Calculations on electron carriers in LaBiF6 (Amm2) with HSE06+SOC yield a Seebeck coefficient at 300 K and a carrier concentration of 1e+18 cm⁻³ of -588 μV K⁻¹, a Seebeck coefficient at 300 K and a carrier concentration of 1e+19 cm⁻³ of -390 μV K⁻¹, a Seebeck coefficient at 300 K and a carrier concentration of 1e+20 cm⁻³ of -202 μV K⁻¹ and a Seebeck coefficient at 300 K and a carrier concentration of 1e+21 cm⁻³ of -56 μV K⁻¹.

With r2SCAN+SOC, we obtain for hole transport in SrCuScSe3 (P21/m) (remark: The undoped crystal's own electrons and holes change the coefficient by 10 μV/K or more up to 10¹⁸ per cm³ at 600 K and up to 10¹⁹ at 900 K, and the second set's often at heavier doping and lower temperature too. Those values, of which some even have their sign reversed, hang on the gap, and on giving electrons and holes the same relaxation time. r2SCAN usually makes a gap too narrow. HSE06 gives these bands a gap of 1.27 eV) a Seebeck coefficient at 300 K and a carrier concentration of 1e+18 cm⁻³ of 569 μV K⁻¹, a Seebeck coefficient at 300 K and a carrier concentration of 1e+19 cm⁻³ of 372 μV K⁻¹, a Seebeck coefficient at 300 K and a carrier concentration of 1e+20 cm⁻³ of 186 μV K⁻¹ and a Seebeck coefficient at 300 K and a carrier concentration of 1e+21 cm⁻³ of 25 μV K⁻¹.

Calculations on electron carriers in C10H26O6P2Sn (P-1) with r2SCAN+SOC yield a Seebeck coefficient at 300 K and a carrier concentration of 1e+18 cm⁻³ of -663 μV K⁻¹, a Seebeck coefficient at 300 K and a carrier concentration of 1e+19 cm⁻³ of -465 μV K⁻¹, a Seebeck coefficient at 300 K and a carrier concentration of 1e+20 cm⁻³ of -273 μV K⁻¹ and a Seebeck coefficient at 300 K and a carrier concentration of 1e+21 cm⁻³ of -95 μV K⁻¹.

Calculations on electron carriers in 3R-CaGe2 (R-3m) with r2SCAN+SOC (remark: The undoped crystal's own electrons and holes change the coefficient by 10 μV/K or more up to 10²¹ per cm³ at 300 K, up to 10²¹ at 600 K and up to 10²¹ at 900 K, and the second set's often at heavier doping and lower temperature too. Those values hang on the overlap, and on giving electrons and holes the same relaxation time. r2SCAN can close a real gap) yield a Seebeck coefficient at 300 K and a carrier concentration of 1e+18 cm⁻³ of -25 μV K⁻¹, a Seebeck coefficient at 300 K and a carrier concentration of 1e+19 cm⁻³ of -25 μV K⁻¹, a Seebeck coefficient at 300 K and a carrier concentration of 1e+20 cm⁻³ of -25 μV K⁻¹ and a Seebeck coefficient at 300 K and a carrier concentration of 1e+21 cm⁻³ of -23 μV K⁻¹.

Calculations on electrons in KF (Fm-3m) with HSE06+SOC yield a Seebeck coefficient at 300 K and a carrier concentration of 1e+18 cm⁻³ of -416 μV K⁻¹, a Seebeck coefficient at 300 K and a carrier concentration of 1e+19 cm⁻³ of -224 μV K⁻¹ and a Seebeck coefficient at 300 K and a carrier concentration of 1e+20 cm⁻³ of -74 μV K⁻¹.

With r2SCAN+SOC, we obtain for electron carriers in SrBr2 (Pnma) a Seebeck coefficient at 300 K and a carrier concentration of 1e+18 cm⁻³ of -355 μV K⁻¹, a Seebeck coefficient at 300 K and a carrier concentration of 1e+19 cm⁻³ of -170 μV K⁻¹, a Seebeck coefficient at 300 K and a carrier concentration of 1e+20 cm⁻³ of -49 μV K⁻¹ and a Seebeck coefficient at 300 K and a carrier concentration of 1e+21 cm⁻³ of -66 μV K⁻¹.

With HSE06+SOC, we obtain for electrons in Sc2Se2S (C2/m) a Seebeck coefficient at 300 K and a carrier concentration of 1e+18 cm⁻³ of -511 μV K⁻¹, a Seebeck coefficient at 300 K and a carrier concentration of 1e+19 cm⁻³ of -316 μV K⁻¹, a Seebeck coefficient at 300 K and a carrier concentration of 1e+20 cm⁻³ of -138 μV K⁻¹ and a Seebeck coefficient at 300 K and a carrier concentration of 1e+21 cm⁻³ of -32 μV K⁻¹.

With r2SCAN+SOC, we obtain for electron carriers in CaMgO2 (Pnma) a Seebeck coefficient at 300 K and a carrier concentration of 1e+18 cm⁻³ of -390 μV K⁻¹, a Seebeck coefficient at 300 K and a carrier concentration of 1e+19 cm⁻³ of -201 μV K⁻¹, a Seebeck coefficient at 300 K and a carrier concentration of 1e+20 cm⁻³ of -66 μV K⁻¹ and a Seebeck coefficient at 300 K and a carrier concentration of 1e+21 cm⁻³ of -28 μV K⁻¹.

With HSE06+SOC, we obtain for holes in Ga2GeTe (I-42d) a Seebeck coefficient at 300 K and a carrier concentration of 1e+18 cm⁻³ of 374 μV K⁻¹, a Seebeck coefficient at 300 K and a carrier concentration of 1e+19 cm⁻³ of 208 μV K⁻¹, a Seebeck coefficient at 300 K and a carrier concentration of 1e+20 cm⁻³ of 86 μV K⁻¹ and a Seebeck coefficient at 300 K and a carrier concentration of 1e+21 cm⁻³ of 33 μV K⁻¹.

Calculations on hole transport in BaZrWO6 (P-31c) with r2SCAN+SOC yield a Seebeck coefficient at 300 K and a carrier concentration of 1e+18 cm⁻³ of 537 μV K⁻¹, a Seebeck coefficient at 300 K and a carrier concentration of 1e+19 cm⁻³ of 341 μV K⁻¹, a Seebeck coefficient at 300 K and a carrier concentration of 1e+20 cm⁻³ of 168 μV K⁻¹ and a Seebeck coefficient at 300 K and a carrier concentration of 1e+21 cm⁻³ of 85 μV K⁻¹.

Calculations on electron carriers in YOF (Fddd) with r2SCAN+SOC yield a Seebeck coefficient at 300 K and a carrier concentration of 1e+18 cm⁻³ of -421 μV K⁻¹, a Seebeck coefficient at 300 K and a carrier concentration of 1e+19 cm⁻³ of -229 μV K⁻¹ and a Seebeck coefficient at 300 K and a carrier concentration of 1e+20 cm⁻³ of -78 μV K⁻¹.

With HSE06+SOC, we obtain for electron carriers in cubic Rb2SnI6 a Seebeck coefficient at 300 K and a carrier concentration of 1e+18 cm⁻³ of -320 μV K⁻¹, a Seebeck coefficient at 300 K and a carrier concentration of 1e+19 cm⁻³ of -142 μV K⁻¹ and a Seebeck coefficient at 300 K and a carrier concentration of 1e+20 cm⁻³ of -40 μV K⁻¹.

Calculations on electrons in HgIn4P4S (R3m) with HSE06+SOC yield a Seebeck coefficient at 300 K and a carrier concentration of 1e+18 cm⁻³ of -197 μV K⁻¹ and a Seebeck coefficient at 300 K and a carrier concentration of 1e+19 cm⁻³ of -64 μV K⁻¹.

Calculations on electron carriers in InGeTe3 (R-3) with r2SCAN+SOC (remark: The undoped crystal's own electrons and holes change the coefficient by 10 μV/K or more up to 10¹⁹ per cm³ at 900 K, and the second set's often at heavier doping and lower temperature too. Those values hang on the gap, and on giving electrons and holes the same relaxation time. r2SCAN usually makes a gap too narrow. HSE06 gives these bands a gap of 0.95 eV) yield a Seebeck coefficient at 300 K and a carrier concentration of 1e+18 cm⁻³ of -490 μV K⁻¹, a Seebeck coefficient at 300 K and a carrier concentration of 1e+19 cm⁻³ of -301 μV K⁻¹, a Seebeck coefficient at 300 K and a carrier concentration of 1e+20 cm⁻³ of -141 μV K⁻¹ and a Seebeck coefficient at 300 K and a carrier concentration of 1e+21 cm⁻³ of -31 μV K⁻¹.

With r2SCAN+SOC, we obtain for holes in SrSn2F6 (C2/c) a Seebeck coefficient at 300 K and a carrier concentration of 1e+18 cm⁻³ of 704 μV K⁻¹, a Seebeck coefficient at 300 K and a carrier concentration of 1e+19 cm⁻³ of 506 μV K⁻¹, a Seebeck coefficient at 300 K and a carrier concentration of 1e+20 cm⁻³ of 309 μV K⁻¹ and a Seebeck coefficient at 300 K and a carrier concentration of 1e+21 cm⁻³ of 121 μV K⁻¹.

With r2SCAN+SOC, we obtain for electrons in La2GeMoO8 (I-4) a Seebeck coefficient at 300 K and a carrier concentration of 1e+18 cm⁻³ of -690 μV K⁻¹, a Seebeck coefficient at 300 K and a carrier concentration of 1e+19 cm⁻³ of -492 μV K⁻¹, a Seebeck coefficient at 300 K and a carrier concentration of 1e+20 cm⁻³ of -295 μV K⁻¹ and a Seebeck coefficient at 300 K and a carrier concentration of 1e+21 cm⁻³ of -112 μV K⁻¹.

With HSE06+SOC, we obtain for electrons in Al2SnS4 (Cccm) a Seebeck coefficient at 300 K and a carrier concentration of 1e+18 cm⁻³ of -489 μV K⁻¹, a Seebeck coefficient at 300 K and a carrier concentration of 1e+19 cm⁻³ of -293 μV K⁻¹, a Seebeck coefficient at 300 K and a carrier concentration of 1e+20 cm⁻³ of -116 μV K⁻¹ and a Seebeck coefficient at 300 K and a carrier concentration of 1e+21 cm⁻³ of -55 μV K⁻¹.

Calculations on electron carriers in TlCuPS3 (P21/c) with r2SCAN+SOC yield a Seebeck coefficient at 300 K and a carrier concentration of 1e+18 cm⁻³ of -426 μV K⁻¹, a Seebeck coefficient at 300 K and a carrier concentration of 1e+19 cm⁻³ of -235 μV K⁻¹, a Seebeck coefficient at 300 K and a carrier concentration of 1e+20 cm⁻³ of -94 μV K⁻¹ and a Seebeck coefficient at 300 K and a carrier concentration of 1e+21 cm⁻³ of -44 μV K⁻¹.

Calculations on hole transport in cubic antiperovskite Ca3PN with r2SCAN+SOC yield a Seebeck coefficient at 300 K and a carrier concentration of 1e+18 cm⁻³ of 462 μV K⁻¹, a Seebeck coefficient at 300 K and a carrier concentration of 1e+19 cm⁻³ of 271 μV K⁻¹, a Seebeck coefficient at 300 K and a carrier concentration of 1e+20 cm⁻³ of 110 μV K⁻¹ and a Seebeck coefficient at 300 K and a carrier concentration of 1e+21 cm⁻³ of 31 μV K⁻¹.

With r2SCAN+SOC, we obtain for electrons in K2PdF4 (C2/m) (remark: The electrons are so heavy that they may hop rather than move in bands, which the calculation assumes) a Seebeck coefficient at 300 K and a carrier concentration of 1e+18 cm⁻³ of -786 μV K⁻¹, a Seebeck coefficient at 300 K and a carrier concentration of 1e+19 cm⁻³ of -588 μV K⁻¹, a Seebeck coefficient at 300 K and a carrier concentration of 1e+20 cm⁻³ of -389 μV K⁻¹ and a Seebeck coefficient at 300 K and a carrier concentration of 1e+21 cm⁻³ of -192 μV K⁻¹.

Calculations on electrons in In2Sn3S7 (P21/m) with r2SCAN+SOC (remark: The undoped crystal's own electrons and holes change the coefficient by 10 μV/K or more up to 10¹⁸ per cm³ at 600 K and up to 10¹⁹ at 900 K, and the second set's often at heavier doping and lower temperature too. Those values hang on the gap, and on giving electrons and holes the same relaxation time. r2SCAN usually makes a gap too narrow. HSE06 gives these bands a gap of 1.02 eV) yield a Seebeck coefficient at 300 K and a carrier concentration of 1e+18 cm⁻³ of -539 μV K⁻¹, a Seebeck coefficient at 300 K and a carrier concentration of 1e+19 cm⁻³ of -342 μV K⁻¹, a Seebeck coefficient at 300 K and a carrier concentration of 1e+20 cm⁻³ of -160 μV K⁻¹ and a Seebeck coefficient at 300 K and a carrier concentration of 1e+21 cm⁻³ of -41 μV K⁻¹.

With r2SCAN+SOC, we obtain for electron carriers in Sr4PtTi3O12 (P4/m) a Seebeck coefficient at 300 K and a carrier concentration of 1e+18 cm⁻³ of -484 μV K⁻¹, a Seebeck coefficient at 300 K and a carrier concentration of 1e+19 cm⁻³ of -286 μV K⁻¹, a Seebeck coefficient at 300 K and a carrier concentration of 1e+20 cm⁻³ of -97 μV K⁻¹ and a Seebeck coefficient at 300 K and a carrier concentration of 1e+21 cm⁻³ of -42 μV K⁻¹.

With HSE06+SOC, we obtain for holes in PdSnS3 (C2/m) a Seebeck coefficient at 300 K and a carrier concentration of 1e+18 cm⁻³ of 515 μV K⁻¹, a Seebeck coefficient at 300 K and a carrier concentration of 1e+19 cm⁻³ of 318 μV K⁻¹, a Seebeck coefficient at 300 K and a carrier concentration of 1e+20 cm⁻³ of 133 μV K⁻¹ and a Seebeck coefficient at 300 K and a carrier concentration of 1e+21 cm⁻³ of 28 μV K⁻¹.

With HSE06+SOC, we obtain for hole transport in Ba2Ta2O7 (Cmcm) a Seebeck coefficient at 300 K and a carrier concentration of 1e+18 cm⁻³ of 655 μV K⁻¹, a Seebeck coefficient at 300 K and a carrier concentration of 1e+19 cm⁻³ of 458 μV K⁻¹, a Seebeck coefficient at 300 K and a carrier concentration of 1e+20 cm⁻³ of 269 μV K⁻¹ and a Seebeck coefficient at 300 K and a carrier concentration of 1e+21 cm⁻³ of 110 μV K⁻¹.

Calculations on hole transport in SrC2O4·H2O (P-1) with r2SCAN+SOC (remark: The holes are so heavy that they may hop rather than move in bands, which the calculation assumes) yield a Seebeck coefficient at 300 K and a carrier concentration of 1e+18 cm⁻³ of 764 μV K⁻¹, a Seebeck coefficient at 300 K and a carrier concentration of 1e+19 cm⁻³ of 566 μV K⁻¹, a Seebeck coefficient at 300 K and a carrier concentration of 1e+20 cm⁻³ of 368 μV K⁻¹ and a Seebeck coefficient at 300 K and a carrier concentration of 1e+21 cm⁻³ of 174 μV K⁻¹.

Calculations on electron carriers in BaSrAg2S2F2 (P4mm) with HSE06+SOC yield a Seebeck coefficient at 300 K and a carrier concentration of 1e+18 cm⁻³ of -372 μV K⁻¹, a Seebeck coefficient at 300 K and a carrier concentration of 1e+19 cm⁻³ of -185 μV K⁻¹ and a Seebeck coefficient at 300 K and a carrier concentration of 1e+20 cm⁻³ of -56 μV K⁻¹.

Calculations on hole transport in RbLiBr2 (Cmcm) with HSE06+SOC yield a Seebeck coefficient at 300 K and a carrier concentration of 1e+18 cm⁻³ of 653 μV K⁻¹, a Seebeck coefficient at 300 K and a carrier concentration of 1e+19 cm⁻³ of 456 μV K⁻¹, a Seebeck coefficient at 300 K and a carrier concentration of 1e+20 cm⁻³ of 266 μV K⁻¹ and a Seebeck coefficient at 300 K and a carrier concentration of 1e+21 cm⁻³ of 95 μV K⁻¹.

Calculations on electrons in monoclinic Cu2SiS3 (Cc) with r2SCAN+SOC yield a Seebeck coefficient at 300 K and a carrier concentration of 1e+18 cm⁻³ of -352 μV K⁻¹, a Seebeck coefficient at 300 K and a carrier concentration of 1e+19 cm⁻³ of -177 μV K⁻¹, a Seebeck coefficient at 300 K and a carrier concentration of 1e+20 cm⁻³ of -113 μV K⁻¹ and a Seebeck coefficient at 300 K and a carrier concentration of 1e+21 cm⁻³ of -73 μV K⁻¹.

With r2SCAN+SOC, we obtain for hole transport in CaZn(AsO4)F (C2/c) a Seebeck coefficient at 300 K and a carrier concentration of 1e+18 cm⁻³ of 738 μV K⁻¹, a Seebeck coefficient at 300 K and a carrier concentration of 1e+19 cm⁻³ of 540 μV K⁻¹, a Seebeck coefficient at 300 K and a carrier concentration of 1e+20 cm⁻³ of 344 μV K⁻¹ and a Seebeck coefficient at 300 K and a carrier concentration of 1e+21 cm⁻³ of 157 μV K⁻¹.

With r2SCAN+SOC, we obtain for hole transport in Cd4TeSe3 (R3m) (remark: The undoped crystal's own electrons and holes change the coefficient by 10 μV/K or more up to 10¹⁹ per cm³ at 600 K and up to 10¹⁹ at 900 K, and the second set's often at heavier doping and lower temperature too. Those values, of which some even have their sign reversed, hang on the gap, and on giving electrons and holes the same relaxation time. r2SCAN usually makes a gap too narrow. HSE06 gives these bands a gap of 0.63 eV) a Seebeck coefficient at 300 K and a carrier concentration of 1e+18 cm⁻³ of 405 μV K⁻¹, a Seebeck coefficient at 300 K and a carrier concentration of 1e+19 cm⁻³ of 210 μV K⁻¹ and a Seebeck coefficient at 300 K and a carrier concentration of 1e+20 cm⁻³ of 48 μV K⁻¹.

With HSE06+SOC, we obtain for hole transport in Ag3VSe2S2 (Cmm2) a Seebeck coefficient at 300 K and a carrier concentration of 1e+18 cm⁻³ of 474 μV K⁻¹, a Seebeck coefficient at 300 K and a carrier concentration of 1e+19 cm⁻³ of 284 μV K⁻¹, a Seebeck coefficient at 300 K and a carrier concentration of 1e+20 cm⁻³ of 152 μV K⁻¹ and a Seebeck coefficient at 300 K and a carrier concentration of 1e+21 cm⁻³ of 65 μV K⁻¹.

With HSE06+SOC, we obtain for electron carriers in MgBeTe2 (P-4m2) a Seebeck coefficient at 300 K and a carrier concentration of 1e+18 cm⁻³ of -512 μV K⁻¹, a Seebeck coefficient at 300 K and a carrier concentration of 1e+19 cm⁻³ of -320 μV K⁻¹, a Seebeck coefficient at 300 K and a carrier concentration of 1e+20 cm⁻³ of -148 μV K⁻¹ and a Seebeck coefficient at 300 K and a carrier concentration of 1e+21 cm⁻³ of -40 μV K⁻¹.